DFT results

Crystal  Symmetry  Theory  Result
YScN2  P4/nmm  PET-OMAD-S (machine-learned potential)  G_VRH 136.4 GPa; isotropic Young's modulus in the Voigt–Reuss–Hill (VRH) scheme 325.6 GPa; elastic stiffness constant C11 358.7 GPa; elastic stiffness constant C12 89.30 GPa; elastic stiffness constant C13 82.63 GPa; elastic stiffness constant C33 366.8 GPa
ThCaRb2S4  P2/m  optB88-vdW  average electron effective mass 0.78 mₑ
PbCaSr2Te4  P2/m  HSE06  theoretical direct gap E_g,dir 2.806 eV; hole conductivity effective mass (directional harmonic mean) 0.916 mₑ; G_VRH 22.64 GPa; isotropic Young's modulus in the Voigt–Reuss–Hill (VRH) scheme 56.50 GPa; isotropic Poisson ratio (VRH) 0.248; polycrystalline longitudinal elastic wave velocity v_l 3.526 km s⁻¹
Mg3BAsO3  P63/mmc  PBEsol  average electron effective mass 0.10 mₑ